gas-phase abstraction reaction of AlH(CH3)2 with CF3 to give AlH(CH2)(CH3) and CHF3 by ωB97X-D3(BJ) -> Hirshfeld charge of Al in the first product 0.52 e, newly formed C–H bond distance in product 2 1.10 angstrom, Mayer bond order (MBO) of the newly formed C–H bond in the second product 0.99, C Hirshfeld charge (product 2) 0.21 e